| formula | space group | case | theory | remark | result |
|---|---|---|---|---|---|
| ditantalum nitride | No. 162 | Be impurity, element-rich limits at μ$_i$ = μ$_i$(pure element) or where a vacancy formation energy reaches zero, other compounds neglected | r2SCAN | this method missed its lab check | equilibrium activation energy of diffusion by Ta vacancies, from its most stable site (Ta-rich) 6.88 eV; equilibrium activation energy of diffusion by Ta vacancies, from its most stable site (N-rich) 3.83 eV |
| clean Rh(111) surface | - | band of the C-C stretch of CH bonded to two C and Rh (mixed with the bend of CH bonded to two C and Rh; the higher in wavenumber of 2 such; 2 modes per cell) at the reacting site before the step C5H5* + H* → CpH (earlier: CpH dissociates at a bond to H), cell area 1.0 nm² | rev-vdW-DF2 | - | mean length of the stretching bonds 1.464 Å |
| 4H-SiC/SiO$_2$ heterostructure formed on the polar faces (model no. 4) | - | C atom (bonded to 3 Si at 1.88 to 1.90 Å and 1 P at 1.89 Å; bonded to the added P; 1.3 Å into the 4H-SiC from the interface at the Si face (0001) of 4H-SiC) at a C dangling bond (backed by three C, a C on a Si site of the top layer) with P in place of the C (charge 0; 0.6 Å into the 4H-SiC from the interface at the Si face (0001) of 4H-SiC) in a stack | PBEsol ΔSCF on HSE06 geometries | atoms' shifts narrowly missed their lab check; one small model of the interface | core-level C 1s binding-energy shift (relative to the same atom without the defect) -0.27 eV; initial-state part of the C 1s shift (relative to the same atom without the defect) -0.20 eV; final-state (screening) part of the C 1s shift (relative to the same atom without the defect) -0.07 eV |
| Si_i point defect near the SiO$_2$-on-Si$_3$N$_4$ interface | - | 6.6 Å from interface 2 on the amorphous Si$_3$N$_4$ side, 4 N neighbours at q = +4, 1 H, 2 N and 1 Si neighbours at q = -2 | HSE06 | one site in one model; includes a wider rearrangement of the stack; the defect moves or rebonds away from this site; not converged with the cell's size; its depth differs with its charge; this method missed its lab check | effective correlation energy U (charge -1) -0.53 eV |
| corundum (alumina) | - | Rh interstitial (Rh$_{i}$), charge +2, spin 1/2, about Ci symmetry, nucleus: Rh with 6 O at 2.01 to 2.16 Å and 2 Al at 2.27 to 2.28 Å, part of the defect and with the most spin | r²SCAN on HSE06 geometries | transition-metal guests' couplings missed their lab check; the orbital term is left out, and may be large | isotropic ¹⁰³Rh hyperfine coupling a 53.4 MHz; axial ¹⁰³Rh hyperfine coupling b (A∥ = a + 2b) -23.5 MHz |
| gaseous OsOCl4 | - | name: tetrachlorooxoosmium | binary-encounter-Bethe (BEB) theory on G0W0 levels//ωB97X-D3(BJ) | not checked against measurements | total electron-impact ionization cross section at 100 eV 19.3 Å²; total electron-impact ionization cross section at 200 eV 15.2 Å²; total electron-impact ionization cross section at 500 eV 8.90 Å²; total electron-impact ionization cross section at 1000 eV 5.38 Å² |
| a-In-Ga-O (cation ratio In:Ga = 1:2) | - | O atom (bonded to 2 In and 1 Ga at 1.81 to 2.10 Å), defect-free, melt-quenched sample 8 | r2SCAN | such values missed their lab check; a learned potential made the glass | quadrupole coupling C_Q of ¹⁷O 4.91 MHz; field-gradient asymmetry η 0.33 |
| Ag | Fm-3m | Li migration by the vacancy mechanism, on Ag's site, paired with a vacancy of Ag | r2SCAN | not checked against measurements | migration barrier (in all three dimensions) 0.61 eV; top of the highest hop in which the guest moves (above the lowest guest-vacancy pair) 0.29 eV; solute-vacancy binding energy (positive if they attract) 0.00 eV |
| reaction Cu(P(CH3)3)(Cp)* → Cu(cyclo[CCHCHCHCH])(P(CH3)3)* + H* on Al-terminated θ-CuAl2(001) precovered with 6.0 C2H5 per nm² | - | surface cell area 1.83 nm² | r²SCAN+rVV10//rev-vdW-DF2 | the same calculation in rev-vdW-DF2 missed its lab check on clean surfaces' barriers; the surface itself rearranges; it may split as it lands; the barrier may be too high, as the path starts above the reactants' lowest state; the layer rearranges into a higher form than its reference, and a lower one may exist; the search may have missed a lower arrangement of the layer | activation barrier from the adsorbed reactant 2.69 eV |
| adsorbed OCCH$_2$CC(O)O on Ir(100) | - | - | optB88-vdW//rev-vdW-DF2 | the same calculation in rev-vdW-DF2 missed its lab check | formation energy (against H2O(g), CH4(g) and H2(g)) 4.31 eV |
| IGZO | - | O PKA, layered, Ga/Zn-ordered structure, axes b < a < c, bonded to 2 Ga and 2 Zn, 182-atom cell at 0 K, kicked about 3° off the line of one of its bonds, towards that neighbour, 3° from pointing at a bonded neighbour, 82° from the c axis, on a line that passes 0.1 Å from the Ga atom 1.9 Å ahead, one trajectory after a recoil of 35.7 eV | r²SCAN molecular dynamics | - | final distance of the struck atom from its site 4.7 Å |
| formation of SiI$_3$* and OH* from SiI$_3$OH* on (10$\bar{1}$1)-oriented hexagonal MoSi$_2$ with a terminating Si layer | - | - | optB88-vdW//rev-vdW-DF2 | not checked against measurements; the surface itself rearranges; an adsorbate has partly split | reaction energy (each species adsorbed separately) -0.97 eV |
| the aqueous cleavage of the Sc-N bond of ScF2(H2O)-NHSc(OH)2(H2O) (a cluster model of ScN) by OH⁻ | - | 3 further explicit waters, etchant at 1 mol/L, hydrolysis | ωB97M-V/SMD//B3LYP-D4 | this method missed its lab check; the metal has fewer neighbors than in many solids, so may react far more easily than its film; the metal may hold too few waters; ωB97M-V's barriers on metals are below measured ones; forms with a further bridge, which can be much lower, were left out | gas-phase electronic part of the Gibbs energy barrier at 25 °C 96.1 kJ/mol; continuum solvation part of the Gibbs energy barrier at 25 °C -42.0 kJ/mol; zero-point part of the Gibbs energy barrier at 25 °C -8.5 kJ/mol; thermal enthalpy part of the Gibbs energy barrier at 25 °C 1.8 kJ/mol; entropic (-TΔS) part of the Gibbs energy barrier at 25 °C -2.2 kJ/mol |
| 2×1 reconstructed (001) surface of 3C-SiC covered with H | - | reaction NH3(g) + H* → NH2* + H2(g) (exchange with a surface group; the two bonds swap partners) at a surface Si atom, 1.52 nm² surface cell | transition-state theory on r²SCAN+rVV10 | not checked against measurements | log10 of the rate of crossing the barrier in s⁻¹ (from the gas at 1 Torr, per free site, 1100 °C) -2.9; log10 of the rate of crossing the barrier in s⁻¹ (from the gas at 1 Torr, per free site, 1350 °C) -2.1; log10 of the rate of crossing the barrier in s⁻¹ (from the gas at 1 Torr, per free site, 1600 °C) -1.4 |
| (101) surface of α-cristobalite SiO$_2$ with a single-silanol density of 4.9 nm⁻² | - | surface O atom (bonded to Si, and to Si of the adsorbate; 0.1 Å above the adsorbate-free surface's top heavy atom) beside the adsorbed product of the step O-SiH2(NEt2)* + O3 → O-SiH(NEt2)(OOOH)* (earlier: SiH2(NEt2)2 binds at O-H and loses NEt2 as HNEt2), surface coverage 0.61 nm⁻² | r²SCAN ΔSCF on r²SCAN+rVV10 geometries | its lab check passed, but had no case like this; the product may have lower forms | core-level O 1s binding energy (from the vacuum level of the adsorbate-free surface, calibrated to one measured line) 538.05 eV; core-level O 1s binding-energy shift (relative to the substrate's own line) 0.08 eV; initial-state part of the O 1s shift (relative to the substrate's own line) 0.11 eV; final-state (screening) part of the O 1s shift (relative to the substrate's own line) -0.03 eV |
| tantalum disilicide | No. 180 | freestanding 0.37 nm thick membrane with (10$\bar{1}$0) surface orientation, made, 5 atomic layers, symmetric Si termination, as-cut d$_{12}$ = 0.66 Å to the subsurface Si layer, T = 300 K, I ∥ [1$\bar{2}$10] | PBEsol + non-self-consistent spin-orbit coupling on rescaled r²SCAN geometries | not checked against measurements | ballistic conductance per width 3.05 G₀/nm; ballistic conductance per cross-sectional area 0.644 ×10¹⁵ S/m²; ratio to the bulk's ballistic conductance per area 1.73; ratio to the bulk's conductivity (at the same constant relaxation time) 1.82 |